Calculated properties

r2SCAN + one-dimensional multiphonon theory with HSE06 coupling gives substitutional W on the Al site (WAl) in aluminium nitride (AlN) (total spin moment of 2 μB in the +1 charge state and 3 μB in the 0 charge state) (remark: the spin is unsure; the carrier changes its orbital on the way; from an extrapolated curve; other routes probably dominate; such values missed their lab check badly, and real capture can be far faster) a direct NMP electron capture cross section, 300 K, charge state +1 of 8.7e-15 cm².